When Mg₆Pb₂Si (Immm, no. 71) is calculated with HSE06, the computed bandgap is 0.2 eV.

When Li₂Ga₇ (C2/m, no. 12) is calculated with r2SCAN, the computed Eg (direct) is 0.65 eV.

We ran r2SCAN on Ce₃AlCl₃ (Pm3̄m, no. 221) and found that its calculated density is 4.37 g/cm^3, its energy relative to competing phases is 7 meV atom⁻¹, its cohesive energy Ec is 4.43 eV/atom and its density of states at the Fermi level is 0.45 per eV per atom.

When Mg₂NiGe (I4/mmm, no. 139) is calculated with PBE, the calculated density is 4.61 g/cm^3, the energy relative to competing phases is 226 meV atom⁻¹, the cohesive energy Ec is 2.97 eV/atom and the density of states at the Fermi level is 0.41 per eV per atom.

We ran r2SCAN on ZrBi (P6₃/mmc, no. 194) and found that its computed bandgap is 0.0 eV.

We ran G₀W₀@r2SCAN on Hg₃F₂ (Cmce, no. 64) (start: r²SCAN) and found that its min. Eg^dir (G0W0, r2SCAN start) is 2.75 eV and its difference between the direct and fundamental band gaps (G0W0 from r2SCAN) is 0.89 eV.

When LuVO₃ (Pnma, no. 62) is calculated with r2SCAN+U, the ΔHf is -3.3 eV/atom.

When CrB-type ScGa is calculated with PBE, the net magnetic moment μ is 0.0 μB per atom.